DFT results

amorphous SiO2 with 4.1×10¹⁴ OH/cm², tetrakis(dimethylamido)hafnium adsorbed on a full inhibitor layer of benzotriazole (bound by benzotriazole + OH* → C6H4N3* + H2O; 2.1 per nm²), less one molecule per cell,, surface cell area 1.45 nm², p = 10 Pa by transition-state theory on HSE06-D3(BJ)//r²SCAN+rVV10 (remark: not checked against measurements; one patch of a glass that a learned potential made; the reference layer relaxed to a lower form; the slab has a lower form; with estimated vibrations) -> log10 of the equilibrium fractional coverage by the intact molecule, ignoring reactions (250 °C) -9.1